formula & symmetry & system & method & remark & result \\
\hline
NaIr$_2$ & #227 & fixed NaPt$_2$ cell & r²SCAN & - & average DOS within approximately ±0.2 eV of the Fermi level 1.608 states/eV per atom; direction-averaged Drude plasma frequency 3.834 eV; ρ × λ (directional average) 12.22 10⁻¹⁶ Ω m² \\
VWRhPt & Pmmm & +3% shear strain between [100] and [001] & GAM & - & average DOS within approximately ±0.2 eV of the Fermi level 0.595 states/eV per atom; average band velocity magnitude at E$_F$ 5.191 10⁵ m/s; total energy per atom referenced to zero strain 8.443 meV atom⁻¹; tangential stress 6.226 GPa \\
Nb$_3$Ti$_2$Mo & #38 & fixed Nb$_3$W$_2$Mo cell & r2SCAN+D3(BJ) & - & average DOS within approximately ±0.2 eV of the Fermi level 1.493 states/eV per atom \\
BaRhIrAl$_2$ & #119 & - & r2SCAN+rVV10+SOC & - & average DOS within approximately ±0.2 eV of the Fermi level 0.266 states/eV per atom \\
TiNbNi2Zn2 & P-3m1 & - & GGA-PBEsol & - & average DOS within approximately ±0.2 eV of the Fermi level 0.430 states/eV per atom \\
MoB$_3$ & #166 & - & SCAN & - & average DOS within approximately ±0.2 eV of the Fermi level 0.105 states/eV per atom \\
PtAl$_5$ & #12 & - & r²SCAN & - & average DOS within approximately ±0.2 eV of the Fermi level 0.306 states/eV per atom \\
ErAuCu$_4$ & #216 & - & r²SCAN & - & average DOS within approximately ±0.2 eV of the Fermi level 0.676 states/eV per atom; spin polarisation in the vicinity of the Fermi level -17.77 %; maximum local spin moment 2.918 μB \\
Si$_5$C & #119 & biaxial ε$_∥$ = +1.5%, (001) plane & r2SCAN+D3(BJ) & - & average DOS within approximately ±0.2 eV of the Fermi level 0.026 states/eV per atom \\
YCd$_2$ & #191 & - & HSE & - & average DOS within approximately ±0.2 eV of the Fermi level 0.556 states/eV per atom; average band velocity magnitude at E$_F$ 6.391 10⁵ m/s \\
V2Pd5Pt & I4/mmm & - & GGA-PBEsol & not the ground state & average DOS within approximately ±0.2 eV of the Fermi level 1.135 states/eV per atom; spin polarisation in the vicinity of the Fermi level 87.17 %; Hill shear modulus 100.9 GPa; Young's modulus (Voigt–Reuss–Hill average) 263.0 GPa; single-crystal elastic constant C11 380.5 GPa; single-crystal elastic constant C12 115.2 GPa \\
PtCu$_5$ & #123 & - & GGA-PBEsol & - & average DOS within approximately ±0.2 eV of the Fermi level 0.356 states/eV per atom; direction-averaged Drude plasma frequency 6.976 eV; Drude ħω_p (ab-plane component) 7.013 eV; intraband plasma frequency ω$_p$ (E ∥ c) 6.902 eV; ρ × λ (directional average) 8.472 10⁻¹⁶ Ω m²; basal-plane ρλ 8.027 10⁻¹⁶ Ω m² \\
Ti$_2$C & #162 & fixed W$_2$C cell & GGA-PBEsol & - & average DOS within approximately ±0.2 eV of the Fermi level 1.050 states/eV per atom \\
Y$_4$Sn$_2$N & #139 & - & optB86b-vdW & - & average DOS within approximately ±0.2 eV of the Fermi level 0.811 states/eV per atom \\
ZrTa$_2$W$_3$ & #10 & fixed TiTa$_2$W$_3$ cell & AM05 & - & average DOS within approximately ±0.2 eV of the Fermi level 0.964 states/eV per atom \\
Ba$_2$In & #140 & - & LDA & - & average DOS within approximately ±0.2 eV of the Fermi level 1.080 states/eV per atom \\